1. clean Cu(111), reaction Ru(EtCp)2 → C14H17Ru* + H* (by C-H scission; Ru(EtCp)2 = bis(ethylcyclopentadienyl)ruthenium) at a full inhibitor layer of 1,3-dimethylimidazol-2-ylidene (bound by IMe → C5H7N2* + ½ H2; 3.4 per nm²), less one molecule per cell,, 1.48 nm² cell: r2SCAN+rVV10 (remark: an unconfirmed saddle) partial charge of the reacting Cu atom at the transition state from Bader analysis 0.16 e, partial charge of the reacting C atom at the transition state from Bader analysis -0.17 e, partial charge of the reacting H atom at the transition state from Bader analysis -0.11 e
2. native copper oxide modeled as Cu2O(100) with 5.6 bridging OH nm⁻², reaction Ru(EtCp)2 → C14H17Ru* + H* (by C-H scission, and then H2O leaves to the gas; Ru(EtCp)2 = bis(ethylcyclopentadienyl)ruthenium) at a full inhibitor layer of bis(dimethylamino)dimethylsilane (bound by SiMe2(NMe2)2 + H* → SiC4H12N* + C2H7N; 1.4 per nm²), less one molecule per cell,, 1.43 nm² cell: r2SCAN+rVV10 partial charge of the reacting Cu atom at the transition state from Bader analysis 0.55 e, partial charge of the reacting O atom at the transition state from Bader analysis -1.17 e, partial charge of the reacting C atom at the transition state from Bader analysis -0.44 e, partial charge of the reacting H atom at the transition state from Bader analysis 0.41 e